DFT results

- monoclinic TiPt₃S₃Te₄Se [Cm]: vdW-DF (remark: doubtful: it includes the strain energy of another functional's geometry) ΔH_mix relative to TiPt₃S₃Se₅ (Cm) and TiPt₃S₃Te₅ (Cm) -1.497 meV per atom